First-principles data

reaction Ru(EtCp)(dmpd)* → Ru(EtCp)* + dmpd* on Ru(10-15) precovered with 5.9 CO per nm², 1.69 nm² cell, dmpd: 2,4-dimethylpentadienyl by RPBE//rev-vdW-DF2 (remark: the barrier may be too high, as the path starts above the reactants' lowest state; the clean surface was searched harder than the layer; only an estimate, as no saddle converged; the top lies below the separated reactants or products) => energy of the transition state less that on the clean surface, both relative to the gas 2.10 eV
the reaction Rh(hfac)(CO)2* → Rh(hfac)(CO)* + CO* on Rh(211) precovered with 1.1 hfac per nm², 1.78 nm² cell, hfac: hexafluoroacetylacetonate by optB88-vdW//rev-vdW-DF2 (remark: the same calculation in rev-vdW-DF2 missed its lab check on clean surfaces' barriers; it binds differently on the clean surface) => energy of the transition state less that on the clean surface, both relative to the gas 0.50 eV
the reaction Mo(CH2CHCH2)Cp(CO)2* + O* → Mo(CH2CCH2)Cp(CO)2* + OH* on Mo(321) precovered with 10.8 O per nm², 1.67 nm² cell by rev-vdW-DF2 (remark: this method missed its lab check on clean surfaces' barriers; the barrier may be far too high, as the path may not begin at the reactant's lowest pose; the clean surface was searched harder than the layer; it binds differently on the clean surface; the clean surface's cell may differ in width; the clean surface's value is doubtful) => energy of the transition state less that on the clean surface, both relative to the gas 6.36 eV
the reaction SiH3CH3* → CH3* + SiH3* on Ni-terminated δ-Ni2Si(100) (axes b < a < c) precovered with 2.9 PF3 per nm², 1.05 nm² cell by optB88-vdW//rev-vdW-DF2 (remark: the same calculation in rev-vdW-DF2 missed its lab check on clean surfaces' barriers; the barrier may be too high, as the path starts above the reactants' lowest state; the layer rearranges into a higher form than its reference, and a lower one may exist; the clean surface's value is doubtful) => energy of the transition state less that on the clean surface, both relative to the gas 0.35 eV
SiH2I2* → SiHI2* + H* step on Si-terminated NiSi2(111) at a PF3 precoverage of 1.7 nm⁻², cell cross-section 1.15 nm^2 by optB88-vdW//rev-vdW-DF2 (remark: the same calculation in rev-vdW-DF2 missed its lab check on clean surfaces' barriers; it binds differently on the clean surface) => energy of the transition state less that on the clean surface, both relative to the gas -0.15 eV
elementary step MoF6* → MoF5* + F* on tetragonal MoSi2(112) (Si termination) with CH3 pre-adsorbed at 6.5 per nm², cell cross-section 1.24 nm^2 by optB88-vdW//rev-vdW-DF2 (remark: the same calculation in rev-vdW-DF2 missed its lab check on clean surfaces' barriers; the layer has a lower arrangement that the search missed; the saddle has no imaginary mode on a rigid slab; the surface itself rearranges; the layer rearranges into a higher form than its reference, and a lower one may exist; may include a further rebuilding of the surface; the saddle is mainly another motion than the bond's breaking; the clean surface's value is doubtful) => energy of the transition state less that on the clean surface, both relative to the gas 1.65 eV
dissociation of adsorbed CH3CH2OH into adsorbed CH3CH2O and H on Ir(111) at an EtCp precoverage of 1.9 nm⁻², cell cross-section 1.61 nm^2 by r2SCAN+rVV10//rev-vdW-DF2 (remark: the same calculation in rev-vdW-DF2 missed its lab check on clean surfaces' barriers; it binds differently on the clean surface; the clean surface's cell may differ in width) => energy of the transition state less that on the clean surface, both relative to the gas 0.14 eV
the reaction SiH3CH3* → CH3* + SiH3* on Co/Si-terminated CoSi(100) precovered with 6.8 CH3 per nm², 1.17 nm² cell by rev-vdW-DF2 (remark: this method missed its lab check on clean surfaces' barriers; the layer rearranges into a higher form than its reference, and a lower one may exist; the clean surface was searched harder than the layer; the clean surface's value is doubtful) => energy of the transition state less that on the clean surface, both relative to the gas 1.27 eV